{"formula": "reaction Ru(C2H5)Cp(CO)2* → RuCp(CO)2* + C2H5* on Ru(10-15) precovered with 11.8 H per nm²", "case": "1.69 nm² cell", "xc": "rev-vdW-DF2", "d(Ru–C) at the transition state for the bond being cleaved [Å]": 2.69, "magnitude of the imaginary frequency at the transition state in the rigid-slab approximation [1/cm]": 277, "net Bader charge of the adsorbate at the transition state [e]": -0.57, "zero-point energy correction to the forward activation energy [eV]": -0.04}
{"formula": "surface decomposition of CH3CH(CH3)NCCH3* to CH3C(CH3)NCCH3* + H* on the Al termination of Ni2Al3(10-11)", "xc": "harmonic transition-state theory on rev-vdW-DF2", "remark": "this method missed its lab check on barriers", "log10 of the forward rate constant in s⁻¹ at 200 °C": 2.2, "log10 of the forward rate constant in s⁻¹ at 300 °C": 4.1, "log10 of the forward rate constant in s⁻¹ at 400 °C": 5.5, "log10(k_rev/s⁻¹) at 300 °C, per site at unit coverages": 5.8}
{"formula": "monoclinic HfO2", "sg": "P21/c", "case": "F on O's site next to Ti on Hf's site, charge +1, on the O site with 3 Hf at 2.04 to 2.14 Å, atom: Ti with 6 O at 1.89 to 2.27 Å and 1 F at 2.14 Å, part of the defect", "xc": "r2SCAN ΔSCF", "remark": "such values missed their lab check, which had only other elements", "Ti 2p XPS chemical shift vs. Ti on the Hf site (q = 0) [eV]": 0.39, "initial-state component of the Ti 2p XPS chemical shift, referenced to titanium substituting for hafnium in the 0 charge state [eV]": 0.38, "final-state relaxation contribution to the Ti 2p BE shift (reference: Ti on the Hf sublattice at charge 0) [eV]": 0.01}
{"formula": "WS2 (6L, AbA-BcB-AbA-BcB-CaC-AbA)", "case": "sites lettered from the bottom, anions in capitals", "xc": "LDA", "remark": "not checked against measurements", "perpendicular separation of neighbouring atomic planes across the gap between layers 1 and 2 from the bottom [Å]": 2.934, "perpendicular separation of neighbouring atomic planes across the gap between layers 2 and 3 from the bottom [Å]": 2.943, "perpendicular separation of neighbouring atomic planes across the gap between layers 3 and 4 from the bottom [Å]": 2.944, "perpendicular separation of neighbouring atomic planes across the gap between layers 4 and 5 from the bottom [Å]": 2.941, "perpendicular separation of neighbouring atomic planes across the gap between layers 5 and 6 from the bottom [Å]": 2.934}
{"formula": "amorphous oxide with a metal composition of In:Ga:Zn = 5:1:6", "case": "Zn atom (bonded to 4 O; 3.40 Å from the defect) at an O vacancy holding one H (charge -1; as H on metal; the missing O was bonded to 3 In and 1 Ga; nearest metals In at 2.2 Å, In at 2.6 Å, Ga at 2.7 Å, In at 2.8 Å and In at 3.3 Å)", "xc": "LAK on r2SCAN geometries", "remark": "such values missed their lab check; a learned potential made the glass; it may ionize in a larger cell; metals trap two of the electrons, and in HSE06 such forms are almost never as stable as charge +1", "QCC C_Q for Zn-67 [MHz]": -23.0}
{"formula": "splitting of surface-bound N2H4 into 2 surface-bound NH2 fragments on iridium(111) with a pre-existing chlorine coverage of 7.8 atoms per nm²", "case": "1.03 nm² cell", "xc": "RPBE//rev-vdW-DF2", "remark": "the layer rearranges into a higher form than its reference, and a lower one may exist; the search may have missed a lower arrangement of the layer; the saddle is mainly another motion than the bond's breaking", "activation energy from the adsorbed reactant [eV]": 1.14, "activation energy of the reverse reaction from the separately adsorbed products [eV]": 0.75}
{"formula": "reaction (CH3)2NNH2* → N(CH3)2* + NH2* on Rh(111) precovered with 1.3 hfac per nm²", "case": "1.57 nm² cell, hfac: hexafluoroacetylacetonate", "xc": "r2SCAN+rVV10//rev-vdW-DF2", "remark": "the same calculation in rev-vdW-DF2 missed its lab check on clean surfaces' barriers; the slab's lower magnetic state isn't used; the clean surface's cell may differ in width", "change in apparent activation energy relative to the clean surface, both measured from the gas phase [eV]": -0.25}
{"formula": "amorphous SiO2 slab bearing 4.1 OH per square nanometer of surface", "case": "band of the twist of CH2 bonded to C and Si (mixed with the rock of CH3 bonded to C; one mode per cell) at the reacting site before the step O-H* + O-Si(nPr)Cl2* → (O)2Si(nPr)Cl* + HCl (earlier: Si(nPr)Cl3 binds at O-H and loses Cl as HCl), 1.5 nm² cell", "xc": "rev-vdW-DF2", "remark": "such values missed their lab check in r2SCAN+rVV10; one small patch, and a learned potential made the glass", "harmonic frequency [1/cm]": 987}
{"formula": "cubic Os-Al compound OsAl", "sg": "Pm-3m", "case": "vacancy-mediated migration of Be, on Al's site, paired with a vacancy of Al, rich limits set by the pure elements or spontaneous vacancies, ignoring other compounds", "xc": "PBEsol on r2SCAN geometries", "remark": "the same calculation in r2SCAN missed its lab check; an upper bound; diffusion in real samples may be far faster", "Q with thermal equilibrium vacancies (Os-rich limit) [eV]": 5.91, "Q with thermal equilibrium vacancies (Al-rich limit) [eV]": 6.62}
{"formula": "cubic AsB", "case": "Bi substitutional on B", "xc": "DD-RSH-CAM", "remark": "unreliable, as a larger cell changes the relaxation energy greatly", "Franck-Condon shift dFC for capture of a hole by a center of charge 0 [eV]": 0.24, "average phonon energy ⟨ħω⟩ for hole trapping at a defect of charge 0 [meV]": 28}
{"formula": "interstitial hydrogen in amorphous indium magnesium zinc oxide (In:Mg:Zn = 3:1:2)", "xc": "DD-PBE0", "remark": "a learned potential made the glass; leaves out levels buried in the valence band", "standard deviation over sites of the occupied Kohn-Sham level of H, charge -1 [eV]": 0.13}
{"formula": "amorphous oxide with a metal composition of In:Ga:Zn = 1:4:1", "case": "O atom (bonded to 2 Ga and 1 Zn at 1.86 to 1.91 Å), defect-free, quenched sample 7", "xc": "LAK on r2SCAN geometries", "remark": "such values missed their lab check; a learned potential made the glass", "¹⁷O C_Q [MHz]": 5.37}
{"formula": "a-SiO2 between two Ru(0001) contacts (1.1 extra O/nm²)", "case": "O atom (bonded to 1 Si at 1.58 Å and 1 La at 2.25 Å with an angle of 110°; bonded to the added La; 3.5 Å into the amorphous SiO2 from the electrode's outer plane) at La on Si's site (2.8 Å into the amorphous SiO2 from the electrode's outer plane) in a stack", "xc": "PBEsol ΔSCF on r2SCAN geometries", "remark": "atoms' shifts narrowly missed their lab check; one small model of the interface; the shift's zero is unsure by a few tenths of an eV", "O 1s core-level shift (CLS) referenced to the average binding energy 3 to 5.5 Å from the metal in amorphous SiO2 with the defect absent [eV]": -2.00, "O 1s initial-state BE shift relative to the average for atoms between 3 and 5.5 Å from the metal in pristine amorphous SiO2 [eV]": -1.51, "O 1s ΔBE, final-state part (ref. mean line 3–5.5 Å from the metal in defect-free a-SiO2) [eV]": -0.49}
{"formula": "a-In-Ga-O (cation ratio In:Ga = 3:1)", "case": "In atom (bonded to 6 O at 2.08 to 2.25 Å), defect-free, quenched sample 7", "xc": "r2SCAN with semicore states", "remark": "such values missed their lab check, which had only other elements; a learned potential made the glass", "C_Q(¹¹⁵In) [MHz]": 166}
{"formula": "wurtzite Zn0.67Mg0.33O(0001) capacitor with Mo-terminated MoN(0001) electrodes under short-circuit boundary conditions", "case": "8 cation planes thick, ordered alloy with zigzag chains of the rarer cation, NiAs-type MoN strained to fit the film, single domain", "xc": "r2SCAN+rVV10", "remark": "this method missed its lab check; an interface reacted; carriers spilled into the film in r2SCAN+rVV10, so barriers and fields reflect a pinned band edge, not the interface; includes any change in the interface's bonding", "electron barrier with polarization pointing away from the electrode minus that with it pointing toward the electrode [eV]": 0.39, "screening length λ_eff [Å]": 0.021}
{"formula": "hexagonal GaN (gallium nitride)", "sg": "P63mc", "case": "struck N lattice atom, wurtzite structure, bonded to 4 Ga, 192-atom cell at 0 K, kicked along [0.45 -1 0.55 0.56], 32° from pointing at a bonded neighbour, on a line that passes 1.0 Å from the Ga atom 1.6 Å ahead, one trajectory after a recoil of 15.7 eV", "xc": "RPBE on r2SCAN geometries", "remark": "not checked against measurements", "stored energy E_stored of the displacement damage after structural relaxation [eV]": 6.96}